DFT results

Ba4SO3 (P-43m); AM05 (remark: doubtful); hole effective mass mh* harmonically averaged over directions: 2.686 m₀
Zr2Pt2GaBi (I-42d); GGA-PBEsol; hole effective mass mh* harmonically averaged over directions: 0.506 m₀; VRH shear modulus G: 57.68 GPa; Hill-averaged Young's modulus: 151.9 GPa; C11: 201.8 GPa; C12: 107.7 GPa
KBaSb (F-43m); DFT-LDA (remark: doubtful); hole effective mass mh* harmonically averaged over directions: 1.047 m₀
BaMg2S3 (Immm); GAM; hole effective mass mh* harmonically averaged over directions: 0.583 m₀